Computed values

[transition-state theory on optB88-vdW//r²SCAN+rVV10] amorphous SiO₂ after drying, with exposed, strained Si and a free OH coverage of 1.4 per nm², reaction O-H* + RuCp2 → O-Ru(C5H5)* + CpH (RuCp2 = bis(cyclopentadienyl)ruthenium), 1.45 nm² cell, gas at 10 Pa (remark: r2SCAN+rVV10 missed its lab check on sticking probabilities; one patch of a glass that a learned potential made; the slab has a lower form): log10 of the site-normalised net rate (s⁻¹) at 150 °C, parallel reactions not considered = -14.2, log10 of the site-normalised net rate (s⁻¹) at 250 °C, parallel reactions not considered = -10.5, log10 of the site-normalised net rate (s⁻¹) at 350 °C, parallel reactions not considered = -8.1, log10 of the site-normalised net rate (s⁻¹) at 450 °C, parallel reactions not considered = -6.5
[transition-state theory on rev-vdW-DF2//r²SCAN+rVV10] clean W(110), reaction Hf(OiPr)4 → Hf(OiPr)3* + OiPr* (Hf(OiPr)4 = tetraisopropoxohafnium) at a full inhibitor layer of aniline (bound by aniline → C6H6N* + ½ H2; 2.7 per nm²), less one molecule per cell,, 1.48 nm² cell, gas at 10 Pa (remark: not checked against measurements; a lower path may exist; an unconfirmed saddle; the product can fall back, so it assumes a further step that takes 1 s; with estimated vibrations): log10 of the site-normalised net rate (s⁻¹) at 150 °C, parallel reactions not considered = -7.2, log10 of the site-normalised net rate (s⁻¹) at 250 °C, parallel reactions not considered = -9.4, log10 of the site-normalised net rate (s⁻¹) at 350 °C, parallel reactions not considered = -10.9